Formula & Space group & System & Functional & Result \\
\hline
Hf(CN2)2 & Pbcn & B on C's site & the study of a defect (r2SCAN, along one configuration coordinate) & HR factor of the defect 7.7; room-temperature linewidth of the acceptor emission band 0.625 eV \\
Zn4V2O9 & P21 & N on O's site & the study of a defect (r2SCAN, along one configuration coordinate) & HR factor of the defect 13.7; room-temperature linewidth of the acceptor emission band 0.692 eV \\
orthorhombic GeSe2 & Fdd2 & Ga substituting for Ge & the study of a defect (r2SCAN+rVV10, along one configuration coordinate) & HR factor of the defect 26.4; room-temperature linewidth of the acceptor emission band 0.39 eV \\
orthorhombic Te2SeO7 & Pmn21 & Cr substituting for Te & the study of a defect (r2SCAN+rVV10, along one configuration coordinate) & HR factor of the defect 113.4 \\
tetragonal GaZn2PN4 & I-4 & Li substituting for Zn & the study of a defect (r2SCAN, along one configuration coordinate) & HR factor of the defect 9.0; room-temperature linewidth of the acceptor emission band 0.55 eV \\
ReSeS & P-1 & As on Se's site & the study of a defect (r2SCAN+rVV10, along one configuration coordinate) & HR factor of the defect 3.8; room-temperature linewidth of the acceptor emission band 0.17 eV \\
ScAl3N4 & Cm & C on N's site & the study of a defect (r2SCAN, along one configuration coordinate) & HR factor of the defect 9.9; room-temperature linewidth of the acceptor emission band 0.541 eV \\
MgP2 & Pna21 & Si on P's site & the study of a defect (r2SCAN, along one configuration coordinate) & HR factor of the defect 6.2; room-temperature linewidth of the acceptor emission band 0.26 eV \\
orthorhombic Bi2Se3 & Pnma & As substituting for Se & the study of a defect (r2SCAN+rVV10, along one configuration coordinate) & HR factor of the defect 39.0; room-temperature linewidth of the acceptor emission band 0.36 eV \\
moganite (SiO2) & C2/c & N substituting for O & the study of a defect (r2SCAN, along one configuration coordinate) & HR factor of the defect 12.3; room-temperature linewidth of the acceptor emission band 0.857 eV \\
Ba2CdTe3 & Pnma & K on Ba's site & the study of a defect (r2SCAN+rVV10, along one configuration coordinate) & HR factor of the defect 29.4; room-temperature linewidth of the acceptor emission band 0.333 eV \\
BN & F-43m & C on N's site & the study of a defect (r2SCAN, along one configuration coordinate) & HR factor of the defect 6.0; room-temperature linewidth of the acceptor emission band 0.772 eV \\